compound & system & method & remark & result \\
\hline
MeOH adsorbed on β-Si3N4(0001) with 6.0 F and 6.0 NH per nm² & intact molecule, surface coverage 0.67 nm^-2 & rev-vdW-DF2//r2SCAN+rVV10 & not checked against measurements & adsorption energy (negative if bound) -0.46 eV \\
CoCl2 adsorbed on Si-terminated CoSi2(111) & - & r2SCAN+rVV10//rev-vdW-DF2 & the same calculation in rev-vdW-DF2 missed its lab check & adsorption energy (negative if bound) -2.99 eV; formation energy (against Co(s), HCl(g) and H2(g)) -2.08 eV \\
atomic F on the bare (-111) surface of monoclinic HfO2 & surface coverage 0.76 /nm² & RPBE-D3//r2SCAN+rVV10 & not checked against measurements & adsorption energy (negative if bound) -2.83 eV; adsorption energy (against half a free F2 molecule) -1.85 eV \\
SiH2Br2 adsorbed on the hydroxylated α-Al2O3 (0001) surface (15.3 bridging OH nm⁻²) & intact molecule, surface coverage 0.73 nm^-2 & rev-vdW-DF2//r2SCAN+rVV10 & not checked against measurements & adsorption energy (negative if bound) -0.62 eV \\
HCHO adsorbed on the Si-terminated (112) surface of tetragonal MoSi2 & - & rev-vdW-DF2 & this method missed its lab check & adsorption energy (negative if bound) -1.79 eV; formation energy (against CH4(g), H2O(g) and H2(g)) 0.54 eV \\
NH3 adsorbed on the Mo(110) surface precovered with 12.5 × 10^14 NH/cm² & supercell area of 1.12 nm² & rev-vdW-DF2 & this method missed its lab check on clean surfaces & adsorption energy (negative if bound) -0.56 eV; change in adsorption energy from the clean surface (positive if weaker) 0.56 eV \\
Si2H6 on Ni/Si-terminated NiSi(111) & - & optB88-vdW//rev-vdW-DF2 & the same calculation in rev-vdW-DF2 missed its lab check; some starts fell apart, so it may be short-lived & adsorption energy (negative if bound) -0.31 eV; formation energy (against SiH4(g) and H2(g)) -0.18 eV \\
HCl adsorbed on α-cristobalite SiO2(101) with 4.9 NH2 per nm² & coverage 0.61 per nm², intact & CCSD(T)-corrected RPA+rSE//r2SCAN+rVV10 & not checked against measurements; the surface is metastable, as it has a lower form; at best metastable, as a reacted form is lower in r2SCAN+rVV10 & adsorption energy (negative if bound) -0.37 eV \\
Co(CO)3(NO) on Co/Si-terminated CoSi(100) with 20.5 preadsorbed Co atoms/nm² & supercell area of 1.17 nm² & RPBE//rev-vdW-DF2 & the same calculation in rev-vdW-DF2 missed its lab check on clean surfaces; an adsorbed state may be short-lived; it may split as it lands & adsorption energy (negative if bound) -1.32 eV \\
SiHMe3 adsorbed on bare Co(0001) & intact molecule, surface coverage 1.19 nm^-2 & rev-vdW-DF2 & the same calculation in r2SCAN+rVV10 missed its lab check; at best metastable, as a reacted form is lower in r2SCAN+rVV10 & adsorption energy (negative if bound) -0.38 eV \\
AlCl3 on Si0.5Ge0.5(100) whose Si–Ge dimers carry OH on Si and H on Ge, alternating sides along the row & intact molecule, surface coverage 0.82 nm^-2 & RPA@PBEsol//r2SCAN+rVV10 & not checked against measurements; one random arrangement of the alloy; counts from the monomer, though the vapour can be largely dimers & adsorption energy (negative if bound) -1.75 eV \\
H2O adsorbed at the bare (010) face of α-MoO3 & intact molecule, surface coverage 0.77 nm^-2 & HSE06-D3//r2SCAN+rVV10 & - & adsorption energy (negative if bound) -0.25 eV \\
Al(CH3CH(CH2)CH3)2Cl on Al-terminated RuAl(100) & - & RPBE//rev-vdW-DF2 & the same calculation in rev-vdW-DF2 missed its lab check & adsorption energy (negative if bound) -0.46 eV; formation energy (against Al(s), CH4(g), HCl(g) and H2(g)) 4.78 eV \\
aniline adsorbed on bare monoclinic ZrO2(-111) & coverage 0.75 per nm², intact & RPBE-D3//r2SCAN+rVV10 & - & adsorption energy (negative if bound) -1.48 eV \\
MeOH adsorbed on Ge(100)-(2×1), with one Cl on each dimer atom & intact molecule, surface coverage 0.78 nm^-2 & rev-vdW-DF2//r2SCAN+rVV10 & not checked against measurements & adsorption energy (negative if bound) -0.32 eV \\
EtSH adsorbed on hydroxylated bixbyite In2O3(111), with 3.4 bridging OH per nm² & intact molecule, surface coverage 0.56 nm^-2 & RPBE-D3//r2SCAN+rVV10 & not checked against measurements; at best metastable, as a reacted form is lower in r2SCAN+rVV10 & adsorption energy (negative if bound) -0.71 eV \\
Ru(acac)2(CO)2 adsorbed on Ru(0001) precovered with 3.8 NH per nm² & 1.59 nm² cell, acac: acetylacetonate & optB88-vdW//rev-vdW-DF2 & the same calculation in rev-vdW-DF2 missed its lab check on clean surfaces & adsorption energy (negative if bound) -2.27 eV; change in adsorption energy from the clean surface (positive if weaker) 0.49 eV \\
CO2 on the bare NiAl(110) surface & intact molecule, surface coverage 1.08 nm^-2 & rev-vdW-DF2 & the same calculation in r2SCAN+rVV10 missed its lab check; at best metastable, as a reacted form is lower in r2SCAN+rVV10 & adsorption energy (negative if bound) -0.70 eV \\
substrate-free MoS2 monolayer with sulfur vacancies on 1/16 of its top-face S sites and adsorbed CHF3 & intact molecule, surface coverage 0.72 nm^-2 & ωB97M-V//r2SCAN+rVV10 & not checked against measurements & adsorption energy (negative if bound) -0.25 eV \\
AsH3 on clean β-Ga2O3(010) & intact molecule, surface coverage 0.73 nm^-2 & HSE06-D3//r2SCAN+rVV10 & not checked against measurements; the surface is metastable, as it has a lower form; at best metastable, as a reacted form is lower in r2SCAN+rVV10 & adsorption energy (negative if bound) -1.12 eV \\
(1,3-cyclohexadiene)(methylcyclopentadienyl)iridium adsorbed on bare Ir(111) & intact molecule, surface coverage 0.98 nm^-2 & r2SCAN+rVV10 & this method missed its lab check; partly dissociated, with a bond stretched by over 18% & adsorption energy (negative if bound) -2.61 eV \\
SiH3(NMe2) adsorbed on bare Si(100), with buckled dimers (p(2×2)) & intact molecule, surface coverage 0.85 nm^-2 & HSE06-D3//r2SCAN+rVV10 & the same calculation in r2SCAN+rVV10 missed its lab check; at best metastable, as a reacted form is lower in r2SCAN+rVV10 & adsorption energy (negative if bound) -2.00 eV \\
adsorption system of O2 on hydroxylated TiO2(001) (anatase), 4.7 terminal OH nm^-2 & intact molecule, surface coverage 0.78 nm^-2 & ωB97M-V//r2SCAN+rVV10 & not checked against measurements; the real surface's reconstruction is left out & adsorption energy (negative if bound) -0.16 eV \\
CH4 + bare wurtzite ZnO(10-10) system & intact molecule, surface coverage 0.75 nm^-2 & RPBE-D3//r2SCAN+rVV10 & - & adsorption energy (negative if bound) -0.30 eV \\
Ir(Me-amd)(CO)2 adsorbed on Al/Ir-terminated IrAl(110) & Me-amd: N,N'-dimethylacetamidinate & rev-vdW-DF2 & this method missed its lab check & adsorption energy (negative if bound) -3.05 eV; formation energy (against Ir(s), CH4(g), NH3(g), H2O(g) and H2(g)) 6.04 eV \\
SiCl3F on CsCl-type RuSi(110) terminated by both Ru and Si & - & r2SCAN+rVV10//rev-vdW-DF2 & the same calculation in rev-vdW-DF2 missed its lab check & adsorption energy (negative if bound) -0.49 eV; formation energy (against HF(g), SiH4(g), HCl(g) and H2(g)) -4.35 eV \\
atomic N adsorbed on GaN(0001), with OH on three in four of the top Ga atoms and H2O on the rest & coverage 0.95 per nm² & HSE06-D3//r2SCAN+rVV10 & not checked against measurements; the slab has an unscreened polarization field; the surface is metastable, as it has a lower form; at best metastable, as a reacted form is lower in r2SCAN+rVV10; a bond of the surface opens & adsorption energy (negative if bound) -1.07 eV; adsorption energy (against half a free N2 molecule) 3.83 eV \\
BH3 on Rh(111) & - & optB88-vdW//rev-vdW-DF2 & the same calculation in rev-vdW-DF2 missed its lab check & adsorption energy (negative if bound) -2.44 eV \\
N2O/Pt(111), clean surface & intact molecule, surface coverage 0.94 nm^-2 & vdW-DF2 & the same calculation in r2SCAN+rVV10 missed its lab check; at best metastable, as a reacted form is lower in r2SCAN+rVV10 & adsorption energy (negative if bound) -0.19 eV \\
HfCl4/Ni(111), clean surface & intact molecule, surface coverage 1.20 nm^-2 & r2SCAN+rVV10 & this method missed its lab check & adsorption energy (negative if bound) -2.33 eV \\
Al(N(CH3)2)Cl2(ads) on RhAl(110) terminated by a mixed Al/Rh layer & - & optB88-vdW//rev-vdW-DF2 & the same calculation in rev-vdW-DF2 missed its lab check & adsorption energy (negative if bound) -2.42 eV; formation energy (against Al(s), CH4(g), NH3(g), HCl(g) and H2(g)) -3.26 eV \\